Compound  Space group  Case  Method  Remark  Result  expt.
MgZn4O5  R3m  +1% biaxial strain in the (10-10) plane  GGA-PBEsol  -  lattice parameter c 39.79 Å; ρ 5.082 g/cm³; ⟨dNN⟩ 1.978 Å; shortest Zn–neighbor distance in the first coordination shell 1.979 Å; largest Zn–ligand distance in the first coordination shell 1.988 Å; lattice strain Δd/d0 of the (10-10) planes -1.103 %  -
Ca1 O6 Pb1 Sn2  No. 123  -  SevenNet-l3i5 (machine-learned potential)  -  Hill-averaged shear modulus GH 77.69 GPa; VRH-averaged elastic modulus E 197.8 GPa; C11 271.5 GPa; C12 83.55 GPa; C13 80.93 GPa; C33 274.7 GPa  -
O3 Sn1 Ti1  No. 38  at 10 GPa  PET-OMAD-S (machine-learned potential)  -  average volume per atom 11.5 Å³/atom  -
Al1 Co4 O8 Si1  No. 216  +2.4% uniaxial strain along [111]  GGA-PBE  -  net magnetization 0.93 μB per atom  -
CdCoO2  Pmmm  at 4.5 GPa  vdW-DF-C09  -  average volume per atom 11.0 Å³/atom  -
Hg1 Mn1  No. 221  -  WC  -  calculated band gap 0.00 eV  band gap 0 eV (metallic, no gap)
As2 S3 Sc2 Se1 Te2  -  isolated sheet, on the lattice of Sc2Sb2SeS3Te2  RPBE  doubtful  ionization potential 5.94 eV  -
Br1 P1 Zn2  No. 160  +1.12% shear strain between [11-20] and [1-100]  vdW-DF-cx  -  E(ε) − E(0) 0.243 meV atom⁻¹; σ_shear 0.295 GPa  -
Ge2 O6 Ti1 Zr1  No. 25  -  GGA-PBE  -  calculated Eg^dir 2.193 eV  -
Ca1 Hf2 O7 Sr2  No. 107  at 1.5 GPa  GGA-PBE  -  average volume per atom 14.5 Å³/atom  -
Fe1 I2  No. 164  -  r²SCAN+rVV10  -  density of states within about 0.2 eV of the Fermi energy 0.888 states/eV per atom; average band velocity magnitude at EF 1.412 10⁵ m/s; spin polarization near EF -100 %; highest spin moment of any atom 3.505 μ_B  ordered moment 3.7 μB (CdI2 type, for Fe)
ordered Sc0.6In0.4N  No. 139  +1.5% biaxial strain in the (001) plane  r²SCAN+D3(BJ)  -  E(ε) − E(0) 6.101 meV atom⁻¹; mean in-plane stress (negative in compression) 5.334 GPa  -
Co1 Fe1  No. 74  -0.8% biaxial strain in the (001) plane  GGA-PBEsol  -  net magnetization 2.15 μB per atom  unstrained Co1 Fe1 (CsCl type (B2), Pm-3m): saturation moment per atom 2.35 μB (atomically ordered)
Al1 Ga5 N6  No. 157  +1.5% biaxial strain in the (0001) plane  GGA-PBE  -  static k value 10.9  -
As1 Ca1 P1 Ru2  No. 107  -  GGA-PBE  -  density of states within about 0.2 eV of the Fermi energy 0.292 states/eV per atom  -
Mg1 S1  No. 186  -1.5% biaxial strain in the (0001) plane  PET-MAD-S 1.6 (machine-learned potential)  -  E(ε) − E(0) 3.443 meV atom⁻¹; mean in-plane stress (negative in compression) -1.641 GPa  -